Computed values

harmonic transition-state theory on r2SCAN+rVV10//rev-vdW-DF2 predicts that CH3CH2I* → C2H5* + I* on Ru(0001) already carrying 9.8 × 10¹⁴ O adatoms/cm² (supercell area of 1.02 nm²) (remark: the same calculation in rev-vdW-DF2 missed its lab check on clean surfaces' barriers; the layer rearranges into a higher form than its reference, and a lower one may exist; a structure isn't fully relaxed) has a 300 °C reverse rate constant per site at unit coverages, log10(k/s⁻¹) of 2.3.